formula & space group & case & functional & remark & result \\
\hline
monoclinic Ca6 Se5 & C2/m & evaluated at temperature T = 600 K & r²SCAN+rVV10 & - & phonon thermal conductivity along the a axis 3.5 W/(m·K); κ_lat (b axis) 3.4 W/(m·K); phonon thermal conductivity parallel to c 3.5 W/(m·K) \\
theta-AlF₃ & - & - & r2SCAN meta-GGA & - & phonon contribution to the Helmholtz free energy (T = 50 K) 71 meV atom⁻¹; phonon contribution to the Helmholtz free energy (T = 100 K) 70 meV atom⁻¹; phonon contribution to the Helmholtz free energy (T = 200 K) 63 meV atom⁻¹; phonon contribution to the Helmholtz free energy (T = 298 K) 48 meV atom⁻¹; phonon contribution to the Helmholtz free energy (T = 600 K) -31 meV atom⁻¹; phonon contribution to the Helmholtz free energy (T = 1000 K) -191 meV atom⁻¹ \\
monoclinic Ba6 S3 Se2 Te1 & C2/m & holes & r²SCAN + spin-orbit coupling & - & thermoelectric power (TEP) at 600 K with doping of 1e+18 per cubic centimetre 575 uV/K; thermoelectric power (TEP) at 600 K with doping of 1e+19 per cubic centimetre 377 uV/K; thermoelectric power (TEP) at 600 K with doping of 1e+20 per cubic centimetre 188 uV/K; thermoelectric power (TEP) at 600 K with doping of 1e+21 per cubic centimetre 64 uV/K \\
CaSnN2 & R-3m & - & r2SCAN meta-GGA & - & single-axis rms displacement u_rms (Ca, 298 K) 0.069 angstrom; single-axis rms displacement u_rms (Sn, 298 K) 0.056 angstrom; single-axis rms displacement u_rms (N, 298 K) 0.067 angstrom \\
triclinic K1 Mn1 O8 Se2 & P1̄ & - & r2SCAN meta-GGA & - & E_hull 33 meV atom⁻¹; E_coh per atom 3.88 eV/atom; mass density 3.56 g/cm^3 \\
monoclinic As4 Hf1 Ni3 Pd1 Ti2 & Pm & holes & r²SCAN + spin-orbit coupling & The undoped crystal's own electrons and holes change the coefficient by 10 μV/K or more up to 10²⁰ per cm³ at 300 K, up to 10²¹ at 600 K and up to 10²¹ at 900 K, and the second set's often at heavier doping and lower temperature too. Those values, of which some even have their sign reversed, hang on the overlap, and on giving electrons and holes the same relaxation time. r2SCAN can close a real gap. HSE06 gives these bands no gap & thermoelectric power (TEP) at 900 K with doping of 1e+18 per cubic centimetre -2 uV/K; thermoelectric power (TEP) at 900 K with doping of 1e+19 per cubic centimetre -2 uV/K; thermoelectric power (TEP) at 900 K with doping of 1e+20 per cubic centimetre 2 uV/K; thermoelectric power (TEP) at 900 K with doping of 1e+21 per cubic centimetre 28 uV/K \\
orthorhombic C1 N4 Sr4 & Pnma & holes & r²SCAN + spin-orbit coupling & The undoped crystal's own electrons and holes change the coefficient by 10 μV/K or more up to 10¹⁸ per cm³ at 900 K, and the second set's often at heavier doping and lower temperature too. Those values hang on the gap, and on giving electrons and holes the same relaxation time. r2SCAN usually makes a gap too narrow. HSE06 gives these bands a gap of 2.14 eV; The holes are so heavy that they may hop rather than move in bands, which the calculation assumes & thermoelectric power (TEP) at 900 K with doping of 1e+18 per cubic centimetre 797 uV/K; thermoelectric power (TEP) at 900 K with doping of 1e+19 per cubic centimetre 618 uV/K; thermoelectric power (TEP) at 900 K with doping of 1e+20 per cubic centimetre 420 uV/K; thermoelectric power (TEP) at 900 K with doping of 1e+21 per cubic centimetre 226 uV/K \\
trigonal Dy1 Li3 Sb2 & P3̄m1 & - & HSE06 hybrid DFT & - & a-axis Seebeck coefficient α_a (undoped, T = 300 K) -239 uV/K; a-axis Seebeck coefficient α_a (undoped, T = 600 K) -183 uV/K; a-axis Seebeck coefficient α_a (undoped, T = 900 K) -157 uV/K; intrinsic Seebeck coefficient along the c axis at 300 K 203 uV/K; intrinsic Seebeck coefficient along the c axis at 600 K 150 uV/K; intrinsic Seebeck coefficient along the c axis at 900 K 134 uV/K \\
TiAl2 & Cmmm & at 600 K & r2SCAN meta-GGA & metallic, and in good metals electrons carry most of the heat; by r2SCAN, their part is 45 W/(m K) at 300 K; the lattice part leaves out scattering by electrons, so may be too high & κ_L 12 W/(m·K); lattice contribution to thermal conductivity in the isotopically pure limit 13 W/(m·K); lattice thermal conductivity of a polycrystal with 100 nm grains 10 W/(m·K); lattice thermal diffusivity (D_lat) 4.8 mm²/s; volumetric specific heat at constant volume 2.54 MJ/(m³ K); anharmonic phonon linewidth as a percentage of phonon frequency (weighted by heat capacity) 0.80 \\
triclinic B6 Ba2 O12 Zn1 & P1̄ & holes & HSE06 + spin-orbit coupling & - & highest power factor normalised by the relaxation time at 300 K 8.0 ×10¹⁰ W/(m K² s); highest power factor normalised by the relaxation time at 600 K 8.8 ×10¹⁰ W/(m K² s); highest power factor normalised by the relaxation time at 900 K 8.1 ×10¹⁰ W/(m K² s) \\
BiInO3 & Pna21 & holes & r²SCAN + spin-orbit coupling & - & thermoelectric power (TEP) at 600 K with doping of 1e+18 per cubic centimetre 819 uV/K; thermoelectric power (TEP) at 600 K with doping of 1e+19 per cubic centimetre 620 uV/K; thermoelectric power (TEP) at 600 K with doping of 1e+20 per cubic centimetre 422 uV/K; thermoelectric power (TEP) at 600 K with doping of 1e+21 per cubic centimetre 223 uV/K \\
tetragonal Cu2 Mg1 Se4 Sn1 & P4̄2m & - & r2SCAN meta-GGA & - & mean phonon frequency 150 cm^-1; T_D derived from the average phonon frequency 288 K; largest gap in the vibrational density of states (VDOS) 44 cm^-1; zero-point vibrational energy 27.9 meV atom⁻¹; c_v at 298 K 0.323 J/g·K \\